[PBEsol ΔSCF on r2SCAN+rVV10 geometries] α-cristobalite SiO2 (101) with silanol number α_OH = 4.9 nm⁻² (single silanols), C atom (in C7H10HfN; bonded to 2 H, N and Hf) of the adsorbed product of the step O-Hf(C5H5)(NMe2)2* → O-Hf(C5H5)(NMeCH2)* + HNMe2 (earlier: HfCp(NMe2)3 binds at O-H and loses NMe2 as HNMe2), coverage 0.61 per nm² (remark: not checked against measurements; the product may have lower forms): binding-energy shift of the C 1s photoelectron line from that of C with 3 H and one N as bonded neighbours in the gaseous HfCp(NMe2)3 precursor = -1.83 eV